Computed values

compound  system  theory  remark  frozen-atom removal energy (to take neutral HfF5 far away with every atom frozen) [eV]
rearranged form of fluorinated monoclinic HfO2(-111), with F, then modified (O replaced by 2 F: 1.5 per nm²)  recoil ejection of HfF5 from the surface, kick along the outward surface normal applied to HfF$_5$ as a unit, bridging ligands included, 2 Hf-O, 1 Hf-F and 5 F-Hf surface bonds, Hf 3.77 Å beneath the topmost atom, 1.31 nm² supercell, T = 0 K  PBEsol on r2SCAN geometries  not checked against measurements  14.26